Within r2SCAN+rVV10, La10Cu2Sn3Bi3 (space group P-62m, hexagonal) is found to have a calculated bandgap energy of 0.00 eV.
Ca6Zn2O (space group P21/c, monoclinic) was studied in r2SCAN, where its modulus of rigidity (G) equals 13 GPa and its Young's modulus E equals 34 GPa.